Compound	Symmetry	Case	Theory	Unit-cell parameter a [Å]	Cell parameter along the b axis [Å]	Cell parameter along the c axis [Å]	Density ρ [g/cm^3]	avg. NN distance r<sub>NN</sub> [Å]	Smallest first-neighbour distance of hafnium [Å]
monoclinic Hf<sub>2</sub>TiMoSi<sub>2</sub>	P2<sub>1</sub>/m, No. 11	+2.4% (010) biaxial strain	DFT (PBE)	7.101	3.472	8.442	8.888	2.627	2.746